LaGa2AlSb4 (C2/m)
functional: DFT (r2SCAN)
mass density: 6.208 g/cm3
mean nearest-neighbour distance: 2.852 Å
a-axis lattice constant: 15.72 Å
lattice constant b: 4.379 Å
c-axis lattice parameter: 6.835 Å
lattice angle β of the conventional cell: 115.7 °

Au5InF8 (I-4m2)
functional: DFT (PBEsol)
mass density: 10.19 g/cm3
mean nearest-neighbour distance: 2.180 Å
a-axis lattice constant: 6.859 Å
c-axis lattice parameter: 8.671 Å
average distance from the Au site to its first coordination shell: 2.833 Å

ordered Cs0.25K0.25Rb0.5NaTe (I4mm, no. 107)
functional: DFT (r2SCAN)
mass density: 3.462 g/cm3
mean nearest-neighbour distance: 3.329 Å
a-axis lattice constant: 7.347 Å
c-axis lattice parameter: 16.80 Å
mean bond length between the Na site and its 4 nearest neighbours: 3.146 Å

Cs2NaInBr2Cl4 (I4/mmm)
functional: DFT (r2SCAN)
mass density: 3.731 g/cm3
mean nearest-neighbour distance: 2.832 Å
a-axis lattice constant: 7.512 Å
c-axis lattice parameter: 11.12 Å
avg. distance from Cl to its 2 NNs: 2.656 Å
avg. distance from Br to its 2 NNs: 2.781 Å

Al4In2SSe5 (Cm, no. 8)
functional: r2SCAN+D3(BJ)
mass density: 4.046 g/cm3
mean nearest-neighbour distance: 2.439 Å
a-axis lattice constant: 17.32 Å
lattice constant b: 3.772 Å
c-axis lattice parameter: 9.923 Å
lattice angle β of the conventional cell: 104.6 °

ordered Sr0.75Ca0.25Se (Cmmm, no. 65)
functional: hybrid DFT (HSE06)
mass density: 4.328 g/cm3
mean nearest-neighbour distance: 3.071 Å
a-axis lattice constant: 8.758 Å
lattice constant b: 12.38 Å
c-axis lattice parameter: 4.378 Å
avg. distance from Sr to its 6 NNs: 3.113 Å

Cl3FNbRb2 (Immm, no. 71)
functional: DFT (r2SCAN)
mass density: 3.635 g/cm3
mean nearest-neighbour distance: 2.640 Å
a-axis lattice constant: 4.308 Å
lattice constant b: 4.945 Å
c-axis lattice parameter: 16.69 Å

Nb2Ta (Cmcm, no. 63)
functional: DFT (r2SCAN)
mass density: 11.26 g/cm3
mean nearest-neighbour distance: 2.840 Å
a-axis lattice constant: 3.308 Å
lattice constant b: 13.96 Å
c-axis lattice parameter: 4.685 Å
mean bond length between the Ta site and its 14 nearest neighbours: 3.051 Å